Hartree-Fock predicts that Sn3Te2I2 in C2/m has a computed bandgap energy of 4.94 eV.
DFT-LDA predicts that MgHfAu4Zn2 in P4/mmm has a N(E) within ~0.2 eV of EF of 0.366 states/eV per atom.